Computed values

Crystal; Symmetry; Theory; Result
trigonal RbInThCl6; P-31c; r²SCAN+rVV10; "average QTAIM charge of Rb 0.88 e; average QTAIM charge of In 0.85 e; average QTAIM charge of Th 2.61 e; average QTAIM charge of Cl -0.72 e"
tetragonal Mg2HfRh4Sn; P4/mmm; DFT-r2SCAN; "free-carrier plasma frequency 3.54 eV; r.m.s. Fermi speed 5.44 ×10⁵ m/s; product of electrical resistivity ρ and carrier mean free path λ 25.0 ×10⁻¹⁶ Ω m²; min. plasma freq. 3.39 eV; ωp,max 3.61 eV; ρλ along the most favorable axis 24.8 ×10⁻¹⁶ Ω m²"
monoclinic Li2CeCu2S4; C2/m; DFT-r2SCAN; "b-axis hole mass mh,b 0.53 mₑ; mh at 12° to the (001) plane normal 14 mₑ; valence-band hole effective mass at an angle of 12° to a 40 mₑ"
rhombohedral Ba3Ga2(HPO3)6; R-3; r²SCAN shifted to the HSE06 gap; "threshold energy for direct absorption of 1 per micrometer 7.45 eV; calculated blueshift of the absorption onset from the bandgap 0.40 eV; threshold energy for direct absorption of 10 per micrometer 8.11 eV; optical absorption coefficient for vertical transitions at a wavelength of 589 nm 0.00 per μm; maximum theoretical PV efficiency for a 0.5-micrometer-thick absorber (direct absorption only) 0.0 %"
LiCo5S8; F-43m; DFT-r2SCAN; "stiffness coefficient c11 150 GPa; stiffness coefficient c12 72.0 GPa; stiffness coefficient c44 41.3 GPa"
tetragonal Sr2InBi5; I4/mmm; r²SCAN+rVV10; formation enthalpy -0.50 eV per atom
hexagonal CsLuSe2; P63/mmc; DFT-HSE06; "calculated smallest direct band-gap energy Eg,dir 3.36 eV; calculated band gap including spin-orbit coupling 2.46 eV; calculated smallest direct gap including spin–orbit coupling (SOC) 3.18 eV"
orthorhombic CaLaON; Pbcm; DFT-r2SCAN; cell volume per atom 18.9 Å3/atom